| formula | space group | case | expt. | theory | remark | result |
|---|---|---|---|---|---|---|
| KLiSe | P4/nmm | - | - | PBEsol | - | energy of formation -1.22 eV/atom |
| LaNiGeN | P4/nmm | - | - | r²SCAN | - | density of states within about 0.2 eV of the Fermi level 0.476 states/eV per atom |
| Pd₂AgSn | P4/mmm | cell parameters taken from Pd₂CuSn | - | HSE06 | - | bulk modulus 209 GPa |
| Mg₂HfIn | P4/mmm | - | - | HSE06 | - | lowest optical phonon at the zone centre (negative if imaginary) 116.7 cm⁻¹ |
| Mn3Mg3Se2Te4 | Cm | - | - | HSE06 | - | net moment 1.25 μB/atom |
| PtN2 | Pa-3 | - | - | PBEsol | - | hole mass (harmonic mean over directions) 0.272 m_e |
| NaAuSe | P6₃/mmc | - | - | LDA | - | shear modulus (Hill average) 12.62 GPa; Young's modulus (Hill average) 34.75 GPa; elastic constant C11 123.8 GPa; elastic constant C12 103.8 GPa; elastic constant C13 19.07 GPa; elastic constant C33 33.40 GPa |
| In₅N₃As₂ | I4/mmm | at 9 GPa | - | OFR2 | - | density of states within about 0.2 eV of the Fermi level 0.296 states/eV per atom |
| C2ZnN2Te2 | C2/m | at 0.5 GPa | - | DSH | - | computed band gap 2.13 eV |
| Al4CO4 | Cmc21 | +1% biaxial strain in the (001) plane | - | r²SCAN | doubtful | hole mass (harmonic mean over directions) 5.494 m_e |
| MgBeZn2Se4 | Ama2 | - | - | HSE06 | - | density 4.493 g/cm³; mean distance to the nearest neighbour 2.341 Å; lattice constant a 7.927 Å; lattice constant b 7.933 Å; lattice constant c 11.28 Å |
| rock-salt HgSe | Fm-3m | NaCl-type starting structure | HgSe (F-43m): band gap = 0.0 eV (zero-gap material) | optB88-vdW | - | computed band gap 0.00 eV |
| K₂H₂Te | C2/c | - | - | PET-OMat-S (machine-learned potential) | - | lowest optical phonon at the zone centre (negative if imaginary) 45.27 cm⁻¹ |
| CsPtF₆ | R-3m | uniaxially strained by -1% along [1-100] | - | PET-MAD-S 1.6 (machine-learned potential) | - | volume 18.3 Å³/atom |
| HfZrMo₄O₁₆ | Pm | +0.8% isotropic strain within the (001) plane | - | r²SCAN | - | longest distance from Mo to its first shell of neighbours 1.815 Å; strain normal to the (001) plane -0.541 % |
| Ru₂AgCu₅ | P3m1 | +3% uniaxial deformation along [0001], cell otherwise fixed | - | PBEsol | - | density of states within about 0.2 eV of the Fermi level 0.813 states/eV per atom; energy relative to the unstrained cell 9.309 meV/atom; uniaxial stress, positive in tension 7.792 GPa |